{"formula": "gamma-Er₂Si₂O₇", "lab value": "density 5.93 g/cm³ (type D (monoclinic), powder, X-ray density)", "xc": "DFT (r2SCAN)", "ρ [g/cm^3]": 6.03, "signed distance to the hull of all other phases (positive above) [meV atom⁻¹]": -23}
{"formula": "YNi₃ZnAl", "sg": "#10", "xc": "DFT (r2SCAN)", "ρ [g/cm^3]": 6.81, "signed distance to the hull of all other phases (positive above) [meV atom⁻¹]": 17, "cohesive energy [eV/atom]": 4.34, "density of states at the Fermi energy [per eV per atom]": 0.58}
{"formula": "Ba₄P₃", "sg": "#55", "xc": "r²SCAN+rVV10", "ρ [g/cm^3]": 4.55, "signed distance to the hull of all other phases (positive above) [meV atom⁻¹]": -1, "cohesive energy [eV/atom]": 4.07}
{"formula": "MgHg2Se3", "sg": "Imm2", "xc": "r²SCAN+rVV10", "ρ [g/cm^3]": 6.56, "signed distance to the hull of all other phases (positive above) [meV atom⁻¹]": 36, "cohesive energy [eV/atom]": 2.52}
{"formula": "hexagonal Co2Ge", "sg": "P63/mmc", "lab value": "density 8.91 g/cm³ (hexagonal)", "xc": "DFT (r2SCAN)", "ρ [g/cm^3]": 9.16, "signed distance to the hull of all other phases (positive above) [meV atom⁻¹]": 138, "cohesive energy [eV/atom]": 4.38, "density of states at the Fermi energy [per eV per atom]": 0.62}
{"formula": "La5Cu6", "sg": "Cmmm", "xc": "DFT (r2SCAN)", "ρ [g/cm^3]": 6.79, "signed distance to the hull of all other phases (positive above) [meV atom⁻¹]": 16, "cohesive energy [eV/atom]": 4.07, "density of states at the Fermi energy [per eV per atom]": 0.74}
{"formula": "Zn₂TeSe", "sg": "#156", "xc": "r²SCAN+rVV10", "ρ [g/cm^3]": 5.54, "signed distance to the hull of all other phases (positive above) [meV atom⁻¹]": 36, "cohesive energy [eV/atom]": 2.79}
{"formula": "SnGeS₂", "sg": "#26", "xc": "DFT (r2SCAN)", "ρ [g/cm^3]": 4.49, "signed distance to the hull of all other phases (positive above) [meV atom⁻¹]": 35, "cohesive energy [eV/atom]": 3.61}